Compound  Symmetry  Theory  Mean nearest-neighbour (NN) distance of calcium for a coordination number of 2 [Å]
orthorhombic Ba$_2$SrCaP$_2$O  Immm  HSE06 hybrid DFT  2.343